PBE0-D3(BJ)//ωB97X-D3(BJ) gives the gas-phase dissociative electron attachment e⁻ + SiCl3(hfac) → SiCl3⁻ + hfac (hfac: hexafluoroacetylacetonato) (remark: not checked against measurements) an E_th (thermochemical, 0 K) of 1.20 eV.